r²SCAN+rVV10 gives triclinic PtWCl6 in P-1 an E_f of -0.88 eV/atom.

HSE06 gives LiCuMn3Se4 in P-43m an E_f of -0.98 eV/atom.

r²SCAN+rVV10 gives monoclinic NiCoTe3 in C2/m an E_f of -0.20 eV/atom.

r²SCAN+rVV10 predicts that tetragonal Ge2Se5 in I4/mcm has an E_f of -0.06 eV/atom.